Calculated properties

[rev-vdW-DF2] atomically adsorbed bromine on I-covered Al₃Ta(110) (Al-terminated, initial I coverage 2.9 per nm²), supercell area of 1.4 nm²: shortest bond from adsorbate Br to surface Al = 2.55 Å